Formula  Theory  Remark  Reaction enthalpy at 298 K [eV]
reaction 1/3 [CuCl]3(g) + 1/2 H2(g) → Cu(s) + HCl(g)  ωB97M(2) with measured sublimation enthalpies  the same calculation in ωB97M-V missed its lab check  0.11